Simulation summary

We ran r2SCAN on NbNiGe (space group Pnma, #62) and found that its lightness (L*) is 77, its CIE 1976 a* coordinate is -2, its CIELAB yellow-blue coordinate b* is 3 and its CIELAB chroma is 3.